Q: What does WC give for a (10-10) film of MgCd3Zn2S6 (about 12 Å thick ({11-20} on the underlying hexagonal axes))?
A: The theoretical minimum direct band gap is 2.066 eV.

Q: What does SG4 give for BaSr5O6 in C2/m?
A: The theoretical minimum direct band gap is 2.867 eV.

Task: estimate the HSE06 result for RhAsTe in P2$_1$3.
Answer: theoretical minimum direct band gap 1.352 eV

Q: What does GW (G₀W₀@r2SCAN) give for RbLi₂F₃ in I4/mmm?
A: The theoretical minimum direct band gap is 11.35 eV.

Task: estimate the HSE06 result for the (001) surface plane of PbF$_3$ in Fm$\bar{3}$m (4.5 Å film).
Answer: theoretical minimum direct band gap 5.182 eV

Task: estimate the HSE06 result for Sr2MgSb2 in Cmc21.
Answer: theoretical minimum direct band gap 1.671 eV

Q: What does HSE06 give for the (11-20) surface of Ba2Zn2SiSn in P-6m2 (4.5 Å film)?
A: The theoretical minimum direct band gap is 0.961 eV.

Task: estimate the HSE12s result for the (010) surface plane of Sn$_5$GeSe$_6$ in C2/m (12.5 Å film).
Answer: theoretical minimum direct band gap 1.163 eV

Task: estimate the LDA result for a sheet of AuInTe2 in Pccm (2 layers).
Answer: theoretical minimum direct band gap 1.765 eV

Q: What does LDA give for a nanosheet of InGa$_3$Se$_4$ in Cm (1 layer)?
A: The theoretical minimum direct band gap is 1.708 eV.

Task: estimate the HSE06 result for a (001) thin film of Sr$_2$SbBr (about 10 Å thick ({100} on the underlying cubic axes), with Bi for the outermost Sb).
Answer: theoretical minimum direct band gap 1.545 eV

Q: What does HSEsol give for the (11$\bar{2}$0) surface plane of RbLaSe$_2$ in R$\bar{3}$m (8.8 Å film)?
A: The theoretical minimum direct band gap is 3.027 eV.

Task: estimate the HSE06 result for the (11$\bar{2}$0) surface plane of In$_4$P$_3$As in R3m (10.5 Å film).
Answer: theoretical minimum direct band gap 1.650 eV

Q: What does HSE12s+SOC give for a (001) film of Lu2ZrO5 (about 11 Å thick (on the ordered crystal's own axes))?
A: The theoretical minimum direct band gap is 4.851 eV.

Task: estimate the sX-LDA result for the (100) surface of Al5P2Sb3 in Imm2 (6.2 Å film).
Answer: theoretical minimum direct band gap 0.739 eV

Q: What does HSE06 give for the (110) surface plane of TlCuHfS$_3$ in Cmcm (7.1 Å film)?
A: The theoretical minimum direct band gap is 2.389 eV.

Q: What does HISS+SOC give for InAl$_2$AsSb$_2$ in Imm2?
A: The theoretical minimum direct band gap is 1.640 eV.

Q: What does rev-vdW-DF2 give for the (110) surface plane of CaSn$_2$S$_3$ in I4/mmm (8.6 Å film)?
A: The theoretical minimum direct band gap is 0.763 eV.

Task: estimate the PBEsol+D3(BJ) result for the (101) surface plane of CaBi$_2$F$_8$ in I4/mmm (10.0 Å film).
Answer: theoretical minimum direct band gap 4.413 eV

Task: estimate the HSEsol result for the orthorhombic Zn₃SSeTe (100) surface in Imm2 (8.1 Å slab).
Answer: theoretical minimum direct band gap 2.385 eV

Q: What does r2SCAN give for the (010) surface plane of Ga$_3$AlN$_2$As$_2$ in Cm (8.9 Å film)?
A: The theoretical minimum direct band gap is 0.545 eV.

Task: estimate the WC result for the (110) surface of KNaPdSe2 in Cmc21 (10.7 Å film) (remark: doubtful: the gap is so narrow that the bands may be crossed or inverted).
Answer: theoretical minimum direct band gap 0.074 eV

Task: estimate the HSE12s result for the (001) surface of SnN2 in Pa-3 (7.6 Å film).
Answer: theoretical minimum direct band gap 1.531 eV

Q: What does LDA+U give for the (100) surface plane of ScTiTaO$_6$ in P4$_2$nm (7.1 Å film)?
A: The theoretical minimum direct band gap is 2.876 eV.